amorphous InGaZnO4 (cooled at 270 K/ps), Zn atom (bonded to 4 O; 2.76 Å from the defect) at interstitial H (charge -1; as a hydroxyl; nearest metals Zn at 2.5 Å, In at 2.5 Å, In at 2.7 Å, Zn at 2.7 Å and Zn at 2.8 Å) by LAK on r2SCAN geometries (remark: such values missed their lab check; a learned potential made the glass; the structure isn't a minimum in HSE06; it may ionize in a larger cell; metals trap two of the electrons, and in HSE06 such forms are almost never as stable as charge +1; includes a lasting rearrangement of the glass) → electric quadrupole interaction constant C_Q(⁶⁷Zn) 24.1 MHz